Calculated properties

[r2SCAN] ordered Cd0.25Zn0.75S [No. 156]: enthalpy of formation = -0.93 eV/atom
[PBEsol] TiMoN2 [No. 156]: enthalpy of formation = -0.94 eV/atom
[PBE] BaSeO4 [No. 216]: enthalpy of formation = -1.40 eV/atom [observed: BaSeO4 (Pnma): formation enthalpy -1146.4 kJ/mol (single crystal, 298.15 K)]
[vdW-DF-cx] SnZr5N8 [No. 216] (remark: doubtful: it includes the strain energy of another functional's geometry): enthalpy of formation = -1.64 eV/atom